Relaxed structures from a DFT study of the reaction SiHCl3* → SiCl3* + H* on Ni/Si-terminated NiSi(111) precovered with 6.9 Cl per nm²

They can include metastable forms and reference structures, such as a clean host or a free molecule. Learned potentials proposed many of the starting structures, and made any amorphous part.

A slab (Cl8Ni42Si48), relaxed in rev-vdW-DF2 with the first 51 atoms held:
98
Lattice="12.2077 0 0 -3.6401 9.4845 0 0 0 25" pbc="T T F"
Si 10.925 0.632 6
Si 5.643 3.794 6
Si 0.36 6.955 6
Ni 10.224 2.833 6.214
Ni 4.942 5.995 6.214
Ni -0.341 9.156 6.214
Si 5.426 0.475 6.349
Si 0.144 3.637 6.349
Si 7.069 6.798 6.349
Si 1.746 1.488 6.425
Si 8.671 4.65 6.425
Si 3.389 7.811 6.425
Ni 3.874 2.291 6.56
Ni -1.409 5.453 6.56
Ni 5.516 8.614 6.56
Si 8.455 1.331 6.774
Si 3.172 4.492 6.774
Si -2.11 7.654 6.774
Ni 6.365 2.25 7.511
Ni 1.083 5.412 7.511
Ni 8.008 8.573 7.511
Ni -0.119 1.743 7.78
Ni 6.806 4.905 7.78
Ni 1.523 8.066 7.78
Si 9.998 2.662 8.517
Si 4.716 5.824 8.517
Si -0.567 8.985 8.517
Ni 2.372 1.702 8.731
Ni 9.297 4.863 8.731
Ni 4.015 8.025 8.731
Si 6.102 0.357 8.942
Si 4.499 2.505 8.866
Si 0.82 3.518 8.942
Si -0.783 5.667 8.866
Si 7.745 6.68 8.942
Si 6.142 8.828 8.866
Ni 8.229 1.16 9.077
Ni 2.947 4.321 9.077
Ni -2.336 7.483 9.077
Si 0.603 0.2 9.291
Si 7.528 3.361 9.291
Si 2.246 6.522 9.291
Ni 10.721 1.119 10.028
Ni 5.438 4.28 10.028
Ni 0.156 7.441 10.028
Ni 4.236 0.612 10.296
Ni -1.046 3.773 10.296
Ni 5.879 6.934 10.296
Si 2.147 1.531 11.033
Si 9.072 4.692 11.033
Si 3.789 7.854 11.033
Ni 6.691 0.588 11.243
Ni 8.364 6.901 11.187
Ni 1.424 3.744 11.295
Si 8.84 1.349 11.417
Si 5.17 2.402 11.393
Si 3.571 4.531 11.404
Si -0.129 5.562 11.365
Si -1.715 7.694 11.411
Si 6.793 8.71 11.486
Ni -3.26 9.482 11.536
Ni 7.322 3.213 11.607
Ni 2.041 6.369 11.608
Si -0.331 2.206 11.77
Si 6.608 5.408 11.764
Si 1.337 8.555 11.758
Ni 9.746 3.144 12.635
Ni 4.444 6.254 12.727
Ni -0.801 9.394 12.716
Ni 3.326 2.59 12.822
Ni -1.993 5.786 12.824
Ni 4.864 8.917 12.866
Ni 0.468 5.57 13.507
Si 8.231 6.716 13.545
Ni 5.745 2.482 13.567
Si 1.3 3.364 13.657
Ni 7.41 8.89 13.686
Si 0.93 0.252 13.851
Ni 6.483 5.016 13.903
Ni 1.29 8.124 13.918
Si 9.506 1.17 13.966
Ni -0.548 1.914 13.956
Si 7.858 2.999 14
Si 2.556 6.032 13.995
Si -0.935 7.407 14.047
Si 6.812 0.491 14.186
Si 4.247 0.903 14.248
Si -1.102 4.15 14.24
Si 4.285 4.219 14.204
Si 5.867 7.278 14.264
Cl 7.659 4.204 15.812
Cl 2.21 7.129 15.855
Cl -1.465 7.446 16.078
Cl 3.678 0.959 16.242
Cl 7.163 0.549 16.296
Cl -1.264 3.979 16.31
Cl 4.054 4.232 16.299
Cl 5.728 7.364 16.333
